gaseous MgCl(NEt2), name: chloro(diethylamido)magnesium by binary-encounter-Bethe (BEB) theory on Hartree-Fock orbitals with an ωB97M-V threshold (remark: not checked against measurements) → total electron-impact ionization cross section at 50 eV 17.8 Å², total electron-impact ionization cross section at 70 eV 18.7 Å², total electron-impact ionization cross section at 100 eV 18.0 Å², total electron-impact ionization cross section at 200 eV 14.1 Å², total electron-impact ionization cross section at 500 eV 8.14 Å², total electron-impact ionization cross section at 1000 eV 4.90 Å²
α-silicon nitride, Ag_Si center, 6c site, 4-fold coordinated by nitrogen, average site–N distance 1.74 Å by G0W0@r2SCAN + r2SCAN relaxation energies (remark: less sure for a partly filled d or f shell; the host's gap may be too narrow; not converged with the cell's size; not checked against measurements) → transition level above valence band (0/-1) 1.84 eV, transition level above valence band (-1/-2) 2.52 eV
amorphous HfO₂ with 6.7×10¹⁴ OH/cm², reaction O-H* + HfCp2Cl2 → O-Hf(C5H5)2Cl* + HCl (HfCp2Cl2 = dichlorobis(cyclopentadienyl)hafnium) at a full inhibitor layer of aniline (bound by aniline + OH* → C6H6N* + H2O; 4.2 per nm²), less one molecule per cell,, at a gas pressure of 10 Pa, in a 1.19 nm² simulation cell by transition-state theory on HSE06-D3(BJ)//r2SCAN+rVV10 (remark: not checked against measurements; a surface atom is drawn up, over an unknown barrier; from a constrained structure, not a true saddle; one patch of a glass that a learned potential made; with estimated vibrations) → log10 of the net rate per site in s⁻¹, ignoring competing reactions (150 °C) -16.9, log10 of the net rate per site in s⁻¹, ignoring competing reactions (250 °C) -13.4, log10 of the net rate per site in s⁻¹, ignoring competing reactions (350 °C) -11.1
a-In–Ga–Zn–O with cation ratio In:Ga:Zn = 2:3:1, Zn atom (bonded to 4 O; 3.68 Å from the defect) at an O vacancy (charge +2; the missing O was bonded to 1 In and 2 Ga; nearest metals Ga at 2.2 Å, In at 2.3 Å, Ga at 2.4 Å, Ga at 3.4 Å and Zn at 3.5 Å) by HSE06 on r2SCAN geometries (remark: such values missed their lab check; a learned potential made the glass) → quadrupole coupling C_Q of ⁶⁷Zn -24.1 MHz
RuSi (ruthenium monosilicide) (Pm-3m, cubic), (100) cleavage, complementary Ru- and Si-terminated surfaces, initial interplanar distance 1.46 Å at the cleavage plane by r2SCAN (remark: r2SCAN probably overstates the clean faces' magnetism) → rigid separation energy (at a rigid opening of 1.05 Å) 3.645 J/m², rigid separation energy (at a rigid opening of 1.4 Å) 4.583 J/m², rigid separation energy (at a rigid opening of 1.9 Å) 5.461 J/m², rigid separation energy (at a rigid opening of 2.6 Å) 6.085 J/m², rigid separation energy (at a rigid opening of 3.6 Å) 6.499 J/m², rigid separation energy (rigidly separated, far apart) 6.672 J/m²
RhAl (rhodium aluminide) (Pm-3m, cubic), freestanding 3.01 nm thick membrane with (111) surface orientation, made, 35-atomic-layer slab with two Al-terminated surfaces by PBEsol + non-self-consistent spin-orbit coupling on rescaled r2SCAN geometries → density of states at the Fermi level 0.244 states/(eV atom)
the gas-phase dissociation AsF3⁺ → AsF2 + F⁺ by ωB97M-V//ωB97X-D3(BJ) (remark: not checked against measurements) → dissociation energy at 0 K 10.07 eV
one Ta atom on a substrate-free GaSe single layer with an isolated Se vacancy in the uppermost Se plane, adsorption site on approach from below by r2SCAN+rVV10 (remark: this method missed its lab check; the atom pulls one of the sheet's from its place) → height above the sheet's mid-plane -1.72 Å